Calculated properties

Ca4Ni3Cu (Pmm2) was studied in r2SCAN, where its absorption of a small sphere in water (400 to 700 nm) equals 21 μm²/μm³ and its absorption of a small sphere in water (700 to 1350 nm) equals 7.4 μm²/μm³. Within r2SCAN, LaRe4GeSi (Amm2) is found to have an absorption of a small sphere in water (400 to 700 nm) of 6.4 μm²/μm³ and an absorption of a small sphere in water (700 to 1350 nm) of 4.7 μm²/μm³. Within r2SCAN, SrPd4In8 (I4/mmm, no. 139) is found to have an absorption of a small sphere in water (400 to 700 nm) of 16 μm²/μm³ and an absorption of a small sphere in water (700 to 1350 nm) of 4.1 μm²/μm³. Within r2SCAN+rVV10, ordered HgSn0.5Si0.5As2 (I-4, no. 82) is found to have an absorption of a small sphere in water (400 to 700 nm) of 10 μm²/μm³ and an absorption of a small sphere in water (700 to 1350 nm) of 2.1 μm²/μm³.